crystal  space group  case  theory  local magnetic moment on H [Bohr magnetons]
cubic Co  Fm-3m, #225  H adatom on the (111) surface, (332) stepped surface, unreconstructed, close-packed B-type step with triangular microfacet, terrace width 11.3 Å, H in the step hcp site, 7.3 Å of step per H, coordination 2 terrace Co + 1 step-edge Co  r2SCAN+rVV10 on rescaled PBEsol geometries  0.0